r2SCAN gives a lead atom occupying a tin lattice site (site 3 of 4) in monoclinic Au3Cu5Sn8 [P2/m, #10] (1 in 16) a substitution energy of 0.23 eV.
TPSS gives a lead atom occupying an arsenic lattice site in rhombohedral Au3AsS3 [R3c, #161] (1 in 4) (remark: doubtful: it includes the strain energy of another functional's geometry) a substitution energy of -0.04 eV.
PBE predicts that As substituting for O (site 3 of 3) in Sn3GeO8 [Immm] (1 in 16) (remark: doubtful: it includes the strain energy of another functional's geometry) has a substitution energy of 5.24 eV.
MACE-MPA-0 (machine-learned potential) predicts that a phosphorus atom occupying a sulfur lattice site in tetragonal cadmium aluminum sulfide (CdAl2S4) [I4_1/amd, #141] (1 in 16) has a substitution energy of 1.77 eV.
PBE gives a germanium atom occupying a bismuth lattice site in tetragonal bismuth oxyselenide (Bi2O2Se) [I4/mmm, #139] (1 in 10) (remark: doubtful) a substitution energy of 1.02 eV.
revPBE gives O substituting for N (site 2 of 4) in alpha-Si3N4 [P31c] (1 in 16) (remark: doubtful: it includes the strain energy of another functional's geometry) a substitution energy of 1.51 eV.
r2SCAN+rVV10 gives a zinc atom occupying an aluminum lattice site in tetragonal In3AlP4 [P-42m, #111] (under -2.4% of biaxial strain in the (001) plane, 1 in 4) (remark: doubtful) a substitution energy of 1.48 eV.
PBE predicts that a boron atom occupying an oxygen lattice site in tetragonal manganomanganic oxide (Mn3O4) [I4_1/amd, #141] (1 in 16) (remark: not the ground state) has a substitution energy of 4.54 eV.
PET-OMAD-S (machine-learned potential) gives a cadmium atom occupying an antimony lattice site (site 5 of 5) in triclinic BiSb5Se3Te6 [P1, #1] (1 in 10) (remark: doubtful: it includes the strain energy of another functional's geometry) a substitution energy of -0.25 eV.
SevenNet-l3i5 (machine-learned potential) gives Sb substituting for In in InPbTe2 [R-3m] (1 in 7) a substitution energy of 0.48 eV.
MACE-MPA-0 (machine-learned potential) predicts that Nb substituting for Ti in TiTaSi2 [Immm] (1 in 8) has a substitution energy of 0.44 eV.
LDA gives a tantalum atom occupying a tungsten lattice site in hexagonal NbW2CN2 [P-6m2, #187] (under -2.4% of biaxial strain in the (0001) plane (on the ordered crystal's own axes), 1 in 8) (remark: doubtful: it includes the strain energy of another functional's geometry) a substitution energy of -1.60 eV.
PBEsol gives an arsenic atom occupying a germanium lattice site in rhombohedral GeCSi6 [R3, #146] (1 in 4) (remark: doubtful: it includes the strain energy of another functional's geometry) a substitution energy of 0.45 eV.
LDA gives a substitutional platinum impurity in 3C-metallic silver (1 in 27) (remark: doubtful) a substitution energy of -0.25 eV.
PBEsol gives a bismuth atom occupying a niobium lattice site in trigonal Nb2CN [P-3m1, #164] (under +2% of biaxial strain in the (0001) plane, 1 in 18) a substitution energy of 6.38 eV.
TPSS predicts that a lead atom occupying a gallium lattice site (site 1 of 2) in monoclinic InGa2Al3As6 [Pm, #6] (1 in 4) (remark: doubtful: it includes the strain energy of another functional's geometry) has a substitution energy of 1.63 eV.